First-principles data

PBEsol ΔSCF on r2SCAN+rVV10 geometries gives a Hf atom (bonded to 4 I, and to 2 O of the surface) of intact adsorbed HfI4 on pristine ($\bar{1}$11) facet of m-HfO$_{2}$ (coverage = 0.76/nm2) (remark: its lab check passed, but had no case like this; its calibration, in a metal, may not carry over; less sure for a transition metal in a compound) a Hf 4f7/2 core ionization energy (relative to the vacuum level of the surface with no adsorbate, calibrated using one experimental peak) of 21.52 eV.